Simulation summary

Within DFT-PBE, Al5 Co1 W2 (space group P4/mmm, no. 123) (+1.5% axial strain in the [100] direction) is found to have a net magnetization of 0.21 μB per atom. Al3 O8 Sc1 Zn2 (space group R-3m, no. 166) ((0001) in-plane biaxial strain of +1.6%) was studied in CHGNet 0.3.0 (machine-learned potential), where its strain-induced change in total energy equals 4.126 meV atom⁻¹ and its mean in-plane normal stress in the tension-positive convention equals 4.036 GPa. A sheet of Nb1 Se1 Te1 was studied in DFT (LDA), where its min. optical phonon freq. at Γ (imag. as negative) equals 107.0 cm⁻¹. Within r2SCAN+D3(BJ), Al1 As6 Ga2 In3 (space group C2, no. 5) is found to have a formation energy of -0.41 eV atom⁻¹. Si2 Sr1 Ti1 (space group Pmc21, no. 26) (external pressure of 2 GPa) was studied in DFT-PBE, where its V/N equals 21.8 A^3/atom. ordered MgTe0.25Se0.75 (space group P-43m, no. 215) was studied in HSE06@PBE, where its calculated VBM–CBM gap equals 2.95 eV. Ti3N2O3 (space group Cmc21) (+2.4% biaxial strain in the (001) plane, other dimensions held) was studied in DFT-PBE, where its average electron effective mass equals 1.75 m0. Within MACE-MPA-0 (machine-learned potential), MgZnO2 (space group P3m1) (P3m1 order with 33% unlike pairs) is found to have an energy difference ΔE with respect to the P3m1 arrangement having 17% dissimilar-atom pairs of -2.030 meV atom⁻¹. ordered Cd0.5Hg0.5Te (space group R3m, no. 160) was studied in DFT-PBEsol (remark: without LO-TO splitting), where its top zone-centre optical mode equals 144 cm⁻¹. Within HSE06@PBE, YAlO3 (space group Imma) is found to have a calculated VBM–CBM gap of 6.24 eV. Ba2 I1 Sb1 (space group P4/mmm, no. 123) was studied in DFT-PBE, where its min. optical phonon freq. at Γ (imag. as negative) equals 34.89 cm⁻¹. Within rev-vdW-DF2, Mo3 Re1 S8 (space group Pmm2, no. 25) is found to have a formation energy of -0.88 eV atom⁻¹.